{"compound": "the 180° domain wall on (10-10) in wurtzite GaN", "system": "the zigzag inversion boundary IDB*, at +2% biaxial strain across the polar axis", "method": "r2SCAN+rVV10", "remark": "this method missed its lab check", "wall-normal expansion [pm]": 5}